Simulation summary

RPA@r2SCAN predicts that ε-FeSi (P213) has an energy relative to the CsCl type structure of -81.20 meV/atom.
r2SCAN+rVV10 predicts that L10 CuPd (P4/mmm, #123) (remark: doubtful: it includes the strain energy of another functional's geometry) has an energy relative to the CsCl type structure of 0.39 meV/atom.
SCAN+rVV10 predicts that cesium bromide (CsBr) (R3m, #160) has an energy relative to the CsCl type structure of 51.18 meV/atom.